{"compound": "zinc blende SiGe", "space_group": "F-43m", "system": "vanadium interstitial defect, an ordered alloy, charge +1, spin 2, about Td symmetry, nucleus: Si with 4 Ge at 2.38 to 2.46 Å and 1 V at 2.51 Å, 2.51 Å from the atom with the most spin, mean of 4 alike", "method": "PBEsol on HSE06 geometries", "remark": "the ground state is unsure; not a gapped ground state in this method; the isotropic part lacks core polarization", "A_iso(²⁹Si) [MHz]": 4.88, "anisotropic ²⁹Si hyperfine constant b (A∥ = a + 2b) [MHz]": 0.53}
{"compound": "solid Ti(C12H28N2Si2)2 (C12H28N2Si2 has SMILES C[Si](C)(C)[N-]C1CCCCC1[N-][Si](C)(C)C)", "system": "molecular crystal, s.g. P31, 3 f.u. per primitive cell, hypothetical, zirconium-analogue packing", "method": "r²SCAN-D4//rev-vdW-DF2", "remark": "the same calculation in rev-vdW-DF2 missed its lab check on differences between like compounds", "static sublimation energy without vibrational contributions [kJ mol⁻¹]": 123.9, "heat of sublimation at 298 K (approximated as static energy − 2RT) [kJ mol⁻¹]": 119.0, "D4 vdW part of the vibrationless sublimation energy [kJ mol⁻¹]": 97.1}